DFT results

## orthorhombic SiAs2 (Pbam)
the Wannier-Mott model (on r2SCAN's masses and permittivity) results
Wannier-Mott exciton binding energy: 0.033 eV
Wannier-Mott exciton radius: 21.1 Å